- C2CuNi2 in R-3m, no. 166: DFT (r2SCAN) mass per unit volume 5.84 g/cm3, energy relative to the most stable decomposition products 294 meV atom⁻¹, cohesive energy per atom 5.39 eV atom⁻¹, DOS at EF 0.38 per eV per atom
- ZrB6 in P-3m1: a learned potential, on a structure that the potential relaxed and DFT didn't mean atomic volume of the structure optimised with a machine-learned potential and not with DFT 8.41 Å³ per atom, MLIP formation energy (MLIP-relaxed structure, no DFT relaxation) -0.358 eV atom⁻¹, MLP-predicted formation energy with respect to competing phases for a structure relaxed by the MLP only, without DFT 104 meV atom⁻¹
- Al3BiTe3 in Cmc2_1, no. 36: r2SCAN+rVV10 calculated VBM–CBM gap 1.21 eV
- Mo2O7Sr3 in C2/c, no. 15: r2SCAN+U mass per unit volume 5.68 g/cm3, energy relative to the most stable decomposition products -3 meV atom⁻¹
- BeTe2Zn in Pca2_1, no. 29: r2SCAN+rVV10 calculated Eg^dir 2.31 eV
- (100)-oriented B3HO5 surface in P2_1, no. 4: DFT (r2SCAN) IP 8.72 eV
- NbNi3Se5 in C2/m, no. 12: r2SCAN+rVV10 calculated VBM–CBM gap 0.00 eV
- CoHMn3 in P4/mmm, no. 123: DFT (r2SCAN) mass per unit volume 6.74 g/cm3, energy relative to the most stable decomposition products 147 meV atom⁻¹, cohesive energy per atom 3.36 eV atom⁻¹, DOS at EF 0.34 per eV per atom
- Fe4GaMnO24Sc2Y8 in Cc, no. 9, transition: Néel: r2SCAN fit to orders, Monte Carlo Néel point from a spin-model fit to magnetic orders 357 K
- BiMgNi2 in P-3, no. 147: r2SCAN+rVV10 (remark: the magnetic order is undecided) net spin moment 0.19 μB/atom
- CoMg in Fd-3m, no. 227, transition: Curie: r2SCAN linear response, Monte Carlo Curie temperature from linear-response exchange parameters 763 K
- pyrolusite (manganese dioxide): r2SCAN+U mass per unit volume 5.21 g/cm3, energy relative to the most stable decomposition products -71 meV atom⁻¹; vs lab value: density = 5 g/cm³ (pyrolusite)